Computed values

Formula & Symmetry & Functional & Computed direct–fundamental quasiparticle gap difference (G₀W₀, electron–hole interaction neglected) [eV] \\
\hline
As2 Ni1 S4 & No. 14 & G₀W₀@r²SCAN & 0.17 \\
Mg2 O8 W3 & No. 186 & G₀W₀@r²SCAN & 0.04 \\
C$_{12}$H$_{9}$BNF$_{5}$ & No. 1 & G₀W₀@r²SCAN & 0.00 \\
In1 N6 Pa3 & No. 36 & G₀W₀@r²SCAN & 0.12 \\
germanium diselenide & No. 122 & G₀W₀@r²SCAN & 0.06 \\
Si3O6S & Cmm2 & G₀W₀@r²SCAN & 0.05 \\
Lu3YO6 & Ia-3 & G₀W₀@r²SCAN & 0.01 \\
Be2 Ge1 S4 & No. 121 & G₀W₀@r²SCAN & 0.65 \\